Calculated properties

Within r²SCAN, Hf3Co2In3 [P-62m] is found to have an EFG tensor eigenvalue V$_{zz}$ for Hf of 22.1 ×10²¹ V/m², an electric field gradient asymmetry η at the hafnium nucleus of 0.08, a Hf quadrupolar coupling magnitude of 1802 MHz, a highest Hf NQR frequency of 386 MHz, an EFG tensor eigenvalue V$_{zz}$ for Co of 3.71 ×10²¹ V/m² and an electric field gradient asymmetry η at the cobalt nucleus of 0.00.
Zn$_2$GeF$_8$ [C2/m] was studied in r²SCAN, where its CBM effective mass equals 0.49 mₑ.
ScNi$_2$Ge$_2$ [P4/nmm] was studied in r²SCAN, where its average interband ε₂ between 800 and 2500 nm equals 26.
Within r²SCAN, Li3NbO4 [C2/m] is found to have a CBM effective mass of 1.30 mₑ.